First-principles data

Rb₄Mo₅O₁₅(SeO₃)₂·2H₂O (C2, no. 5) / r²SCAN shifted to the HSE06 gap / refractive index at 589 nm in a direction 43° from the a axis: 1.91 / refractive index at 589 nm for light polarized along b: 1.93 / n(589 nm) at 24° from c: 1.98